Calculated properties

| Compound | Space group | System | Method | Remark | Result |
|---|---|---|---|---|---|
| cubic Y2O3 | Ia-3, cubic | Si-Hf pair (Si_{Y}–Hf_{Y}), most stable geometry for each charge state | DFT-r2SCAN | the pair may not be bound; not checked against measurements | lowest principal value of the elastic dipole (positive if it expands the crystal) (charge +2, Fermi level at the valence band top) -21.3 eV; middle principal value of the elastic dipole (positive if it expands the crystal) (charge +2, Fermi level at the valence band top) -19.4 eV; highest principal value of the elastic dipole (positive if it expands the crystal) (charge +2, Fermi level at the valence band top) -14.3 eV |
| β-Si3N4 | - | interstitial Fe atom (Fe_{i}), most stable geometry for each charge state | DFT-r2SCAN | the supercell may bias an open shell's anisotropy; not checked against measurements | lowest principal value of the elastic dipole (positive if it expands the crystal) (charge +1, Fermi level at the valence band top) 2.3 eV; middle principal value of the elastic dipole (positive if it expands the crystal) (charge +1, Fermi level at the valence band top) 2.3 eV; highest principal value of the elastic dipole (positive if it expands the crystal) (charge +1, Fermi level at the valence band top) 4.1 eV |
| zinc-blende InP | F-43m | Be on In's site next to a vacancy of P, in its lowest form at each charge | DFT-r2SCAN | - | lowest principal value of the elastic dipole (positive if it expands the crystal) (charge 0) -19.1 eV; middle principal value of the elastic dipole (positive if it expands the crystal) (charge 0) -13.0 eV; highest principal value of the elastic dipole (positive if it expands the crystal) (charge 0) -5.7 eV |
| 4H-SiC | P63mc, hexagonal | C-Mg pair (C_{i}–Mg_{Si}), most stable geometry for each charge state | DD-r2SCAN | not checked against measurements | lowest principal value of the elastic dipole (positive if it expands the crystal) (charge -2, Fermi level at the valence band top) 15.6 eV; middle principal value of the elastic dipole (positive if it expands the crystal) (charge -2, Fermi level at the valence band top) 29.9 eV; highest principal value of the elastic dipole (positive if it expands the crystal) (charge -2, Fermi level at the valence band top) 35.4 eV |
| α-Al2O3 | - | Te substituting for O (Te_{O}), most stable geometry for each charge state | DD-r2SCAN | not checked against measurements | lowest principal value of the elastic dipole (positive if it expands the crystal) (charge 0) 34.5 eV; middle principal value of the elastic dipole (positive if it expands the crystal) (charge 0) 49.4 eV; highest principal value of the elastic dipole (positive if it expands the crystal) (charge 0) 60.4 eV |
| beta-Ga2O3 | C2/m | Li on Ga's site next to S on O's site, in its lowest form at each charge | DFT-HSE06 | not checked against measurements | lowest principal value of the elastic dipole (positive if it expands the crystal) (charge -2, Fermi level at the valence band top) 9.1 eV; middle principal value of the elastic dipole (positive if it expands the crystal) (charge -2, Fermi level at the valence band top) 12.3 eV; highest principal value of the elastic dipole (positive if it expands the crystal) (charge -2, Fermi level at the valence band top) 16.7 eV |
| monoclinic ZrO2 | - | vanadium substituting for Zr, most stable geometry for each charge state | DD-r2SCAN | the supercell may bias an open shell's anisotropy; not checked against measurements | lowest principal value of the elastic dipole (positive if it expands the crystal) (charge 0) -12.4 eV; middle principal value of the elastic dipole (positive if it expands the crystal) (charge 0) -7.8 eV; highest principal value of the elastic dipole (positive if it expands the crystal) (charge 0) -4.8 eV |
| rhombohedral LaAlO3 | R-3c, rhombohedral | Cr substituting for Al (Cr_{Al}), most stable geometry for each charge state | DD-r2SCAN | rough, as the host's stress is far from linear; the supercell may bias an open shell's anisotropy; not checked against measurements | lowest principal value of the elastic dipole (positive if it expands the crystal) (charge +2, Fermi level at the valence band top) 0.6 eV; middle principal value of the elastic dipole (positive if it expands the crystal) (charge +2, Fermi level at the valence band top) 1.9 eV; highest principal value of the elastic dipole (positive if it expands the crystal) (charge +2, Fermi level at the valence band top) 3.0 eV |
| anatase TiO2 | I41/amd, tetragonal | interstitial Fe atom (Fe_{i}), in the lowest-energy configuration along its migration path | DFT-r2SCAN | the supercell may bias an open shell's anisotropy; not checked against measurements | lowest principal value of the elastic dipole (positive if it expands the crystal) (charge +3, Fermi level at the valence band top) 11.5 eV; middle principal value of the elastic dipole (positive if it expands the crystal) (charge +3, Fermi level at the valence band top) 16.5 eV; highest principal value of the elastic dipole (positive if it expands the crystal) (charge +3, Fermi level at the valence band top) 21.6 eV |
| HfSiO4 | I41/amd, tetragonal | interstitial Sb atom (Sb_{i}), in the lowest-energy configuration along its migration path | DFT-r2SCAN | a rival form or path lies close; not checked against measurements | lowest principal value of the elastic dipole (positive if it expands the crystal) (charge -1, Fermi level at the valence band top) 12.8 eV; middle principal value of the elastic dipole (positive if it expands the crystal) (charge -1, Fermi level at the valence band top) 35.4 eV; highest principal value of the elastic dipole (positive if it expands the crystal) (charge -1, Fermi level at the valence band top) 56.6 eV |
| zircon (ZrSiO4) | - | vacancy-N pair (V_{O}–N_{O}), most stable geometry for each charge state | DD-r2SCAN | not checked against measurements | lowest principal value of the elastic dipole (positive if it expands the crystal) (charge -1, Fermi level at the valence band top) -3.2 eV; middle principal value of the elastic dipole (positive if it expands the crystal) (charge -1, Fermi level at the valence band top) 0.2 eV; highest principal value of the elastic dipole (positive if it expands the crystal) (charge -1, Fermi level at the valence band top) 1.0 eV |
| GaAs | - | Se-Cu pair (Se_{As}–Cu_{Ga}), most stable geometry for each charge state | DFT-HSE06 | - | lowest principal value of the elastic dipole (positive if it expands the crystal) (charge -1, Fermi level at the valence band top) -1.7 eV; middle principal value of the elastic dipole (positive if it expands the crystal) (charge -1, Fermi level at the valence band top) -1.1 eV; highest principal value of the elastic dipole (positive if it expands the crystal) (charge -1, Fermi level at the valence band top) -1.1 eV |
| diamond cubic Si | Fd-3m | Bi on Si's site next to Zn on Si's site, in its lowest form at each charge | DFT-r2SCAN | - | lowest principal value of the elastic dipole (positive if it expands the crystal) (charge -1, Fermi level at the valence band top) 8.9 eV; middle principal value of the elastic dipole (positive if it expands the crystal) (charge -1, Fermi level at the valence band top) 10.1 eV; highest principal value of the elastic dipole (positive if it expands the crystal) (charge -1, Fermi level at the valence band top) 10.1 eV |
| GaN | - | S-Be pair (S_{N}–Be_{Ga}), most stable geometry for each charge state | DFT-r2SCAN | not checked against measurements | lowest principal value of the elastic dipole (positive if it expands the crystal) (charge 0) 4.2 eV; middle principal value of the elastic dipole (positive if it expands the crystal) (charge 0) 4.8 eV; highest principal value of the elastic dipole (positive if it expands the crystal) (charge 0) 7.6 eV |
| AlN | - | H-Hf pair (H_{i}–Hf_{Al}), most stable geometry for each charge state | DFT-HSE06 | not checked against measurements | lowest principal value of the elastic dipole (positive if it expands the crystal) (charge 0) 13.2 eV; middle principal value of the elastic dipole (positive if it expands the crystal) (charge 0) 13.5 eV; highest principal value of the elastic dipole (positive if it expands the crystal) (charge 0) 16.8 eV |
| ordered Hf0.5Zr0.5O2 | Pc, monoclinic | Ta-Sr pair (Ta_{Hf}–Sr_{Hf}), chemically ordered alloy, most stable configuration at every charge state | DFT-r2SCAN | the supercell may bias an open shell's anisotropy; not checked against measurements | lowest principal value of the elastic dipole (positive if it expands the crystal) (charge -2, Fermi level at the valence band top) 11.9 eV; middle principal value of the elastic dipole (positive if it expands the crystal) (charge -2, Fermi level at the valence band top) 19.2 eV; highest principal value of the elastic dipole (positive if it expands the crystal) (charge -2, Fermi level at the valence band top) 24.2 eV |
| Ge | - | Sb-N pair (Sb_{Ge}–N_{Ge}), most stable geometry for each charge state | DD-r2SCAN | - | lowest principal value of the elastic dipole (positive if it expands the crystal) (charge 0) -11.1 eV; middle principal value of the elastic dipole (positive if it expands the crystal) (charge 0) -11.1 eV; highest principal value of the elastic dipole (positive if it expands the crystal) (charge 0) 8.1 eV |
| monoclinic HfO2 | P21/c | Sc on Hf's site next to Ta on Hf's site, in its lowest form at each charge | DFT-r2SCAN | the supercell may bias an open shell's anisotropy; not checked against measurements | lowest principal value of the elastic dipole (positive if it expands the crystal) (charge -1, Fermi level at the valence band top) -5.0 eV; middle principal value of the elastic dipole (positive if it expands the crystal) (charge -1, Fermi level at the valence band top) -2.8 eV; highest principal value of the elastic dipole (positive if it expands the crystal) (charge -1, Fermi level at the valence band top) 2.2 eV |
| BN | F-43m, cubic | S-C pair (S_{N}–C_{B}), most stable geometry for each charge state | DD-r2SCAN | not checked against measurements | lowest principal value of the elastic dipole (positive if it expands the crystal) (charge +1, Fermi level at the valence band top) 19.8 eV; middle principal value of the elastic dipole (positive if it expands the crystal) (charge +1, Fermi level at the valence band top) 19.8 eV; highest principal value of the elastic dipole (positive if it expands the crystal) (charge +1, Fermi level at the valence band top) 32.7 eV |
| α-BeO | - | H-Li pair (H_{i}–Li_{Be}), most stable geometry for each charge state | HSEsol | the pair may not be bound; not checked against measurements | lowest principal value of the elastic dipole (positive if it expands the crystal) (charge -2, Fermi level at the valence band top) 9.0 eV; middle principal value of the elastic dipole (positive if it expands the crystal) (charge -2, Fermi level at the valence band top) 21.6 eV; highest principal value of the elastic dipole (positive if it expands the crystal) (charge -2, Fermi level at the valence band top) 22.7 eV |
| α-quartz SiO2 | - | Ge-C pair (Ge_{Si}–C_{Si}), most stable geometry for each charge state | DD-r2SCAN | the supercell may bias an open shell's anisotropy; not checked against measurements | lowest principal value of the elastic dipole (positive if it expands the crystal) (charge +1, Fermi level at the valence band top) -6.2 eV; middle principal value of the elastic dipole (positive if it expands the crystal) (charge +1, Fermi level at the valence band top) -5.1 eV; highest principal value of the elastic dipole (positive if it expands the crystal) (charge +1, Fermi level at the valence band top) 2.3 eV |
| Si2N2O | Cmc21, orthorhombic | Bi substituting for Si (Bi_{Si}), most stable geometry for each charge state | DD-r2SCAN | not checked against measurements | lowest principal value of the elastic dipole (positive if it expands the crystal) (charge +1, Fermi level at the valence band top) 5.9 eV; middle principal value of the elastic dipole (positive if it expands the crystal) (charge +1, Fermi level at the valence band top) 8.0 eV; highest principal value of the elastic dipole (positive if it expands the crystal) (charge +1, Fermi level at the valence band top) 11.2 eV |
| alpha-quartz GeO2 | P3121 | interstitial Fe, in the lowest form on its migration path | DFT-HSE06 | the supercell may bias an open shell's anisotropy; not checked against measurements | lowest principal value of the elastic dipole (positive if it expands the crystal) (charge +3, Fermi level at the valence band top) -5.5 eV; middle principal value of the elastic dipole (positive if it expands the crystal) (charge +3, Fermi level at the valence band top) -1.4 eV; highest principal value of the elastic dipole (positive if it expands the crystal) (charge +3, Fermi level at the valence band top) 0.3 eV |
| MgO | Fm-3m | Al on Mg's site next to Li on Mg's site, in its lowest form at each charge | DFT-r2SCAN | not checked against measurements | lowest principal value of the elastic dipole (positive if it expands the crystal) (charge 0) -5.8 eV; middle principal value of the elastic dipole (positive if it expands the crystal) (charge 0) -4.7 eV; highest principal value of the elastic dipole (positive if it expands the crystal) (charge 0) -4.6 eV |